Crystal  Space group  Case  Functional  Remark  Formation energy [eV atom⁻¹]  measured
orthorhombic Ta$_2$WAl$_9$  Fmmm, No. 69  -  r2SCAN  doubtful: it includes the strain energy of another functional's geometry  -0.29  -
orthorhombic ZnTeO$_4$  Pnma, No. 62  -  PBE  -  -0.98  -
orthorhombic PbTiO$_2$S  Pmm2, No. 25  -  rev-vdW-DF2  -  -1.95  -
Zn5Se2Te3  R3m  -  PBE  -  -0.53  -
rhombohedral TaVCSi  R3m, No. 160  -  PBEsol  doubtful: it includes the strain energy of another functional's geometry  -0.48  -
ZnSnS$_2$  -  2D sheet  PET-MAD-S 1.6 (machine-learned potential)  -  -0.59  -
tetragonal ordered Hf$_{0.25}$Ti$_{0.75}$O$_2$  I4/mmm, No. 139  -  MACE-MPA-0 (machine-learned potential)  -  -3.10  -
hexagonal WTaSb$_2$  P$\bar{6}$m2, No. 187  -  PBEsol  doubtful: it includes the strain energy of another functional's geometry  0.34  -
orthorhombic Sc$_2$PbS$_4$  Pnma, No. 62  -  PBEsol  doubtful: it includes the strain energy of another functional's geometry  -1.58  -
Sb2Sr2CaFe2O8  I4/mmm  -  r2SCAN+rVV10  doubtful  -2.00  -
trigonal Mg$_4$As$_2$S  P3m1, No. 156  ordered P3m1 structure with 25% unlike-atom pairs  PBEsol  -  -0.54  -
hexagonal VMo$_2$N$_3$  P$\bar{6}$m2, No. 187  -  MACE-MPA-0 (machine-learned potential)  -  -0.59  -
tetragonal Pb$_2$HfSnO$_6$  P4/mmm, No. 123  -  PBEsol  -  -2.05  -
ScPO4  I-4  -  r2SCAN  -  -3.02  -
tetragonal ordered W$_{0.5}$Mo$_{0.5}$O$_3$  P4/mmm, No. 123  -  LAK  doubtful: it includes the strain energy of another functional's geometry  -2.21  -
orthorhombic CaSrTi$_2$O$_6$  Amm2, No. 38  -  TPSS  doubtful: it includes the strain energy of another functional's geometry  -3.19  -
K3NaW2O6  P-3  -  r2SCAN  -  -1.93  -
tetragonal Pb$_2$BiTaO$_6$  P4/mmm, No. 123  -  AM05  doubtful: it includes the strain energy of another functional's geometry  -1.45  -
Cs3K2Cl5  P4/mmm  -  PET-MAD-S 1.6 (machine-learned potential)  -  -2.23  -
tetragonal Cu$_6$PtGa  P4/mmm, No. 123  -  PBE+rVV10L  doubtful: it includes the strain energy of another functional's geometry  -0.12  -
tetragonal ZnGeO$_2$  P4/nmm, No. 129  -  vdW-DF-cx  -  -1.17  -
orthorhombic HfPbO$_4$  Cmmm, No. 65  -  LDA  -  -2.49  -
tetragonal Na$_2$PtH$_4$  I4/mmm, No. 139  -  MACE-MPA-0 (machine-learned potential)  -  -0.44  -
cubic magnesium phosphide  -  -  PET-OMat-S (machine-learned potential)  -  -0.68  formation enthalpy -464 kJ/mol (298 K)
cubic GaSn$_2$  Fm$\bar{3}$m, No. 225  -  PBE  -  0.10  -
orthorhombic ordered Zr$_{0.5}$Ti$_{0.5}$Te$_2$  Cmc2$_1$, No. 36  -  optB88-vdW  doubtful: it includes the strain energy of another functional's geometry  -0.61  -
rhombohedral ordered Ga$_{0.5}$Al$_{1.5}$O$_3$  R$\bar{3}$, No. 148  -  PBEsol  -  -2.77  -
tetragonal CuBeP  P4/nmm, No. 129  -  WC  doubtful: it includes the strain energy of another functional's geometry  -0.05  -
trigonal NbZrTiO$_6$  P3m1, No. 156  -  LDA  doubtful: it includes the strain energy of another functional's geometry  -3.25  -
orthorhombic AlVAs$_2$I$_2$  Amm2, No. 38  -  LDA  doubtful: it includes the strain energy of another functional's geometry  -0.22  -
orthorhombic HfTaTi$_2$O$_8$  Pmmm, No. 47  -  r2SCAN  -  -3.35  -
hexagonal NbMoS$_4$  P$\bar{6}$m2, No. 187  -  LDA  doubtful: it includes the strain energy of another functional's geometry  -1.16  -